* amorphous Si3N4 with 4.3 NH2 and 4.3 NH per nm², reaction N-H* + TiCl4 → N-TiCl3* + HCl at a full inhibitor layer of acetic acid (bound by AcOH + NH2* → C2H3O2* + NH3; 4.3 per nm²), 1.16 nm² cell: r2SCAN+rVV10 (remark: one patch of a glass that a learned potential made; the slab has a lower form) Bader charge on the reacting N atom in the transition state -2.00 e, Bader charge on the reacting H atom in the transition state 0.41 e, Bader charge on the reacting Ti atom in the transition state 2.13 e, Bader charge on the reacting Cl atom in the transition state -0.53 e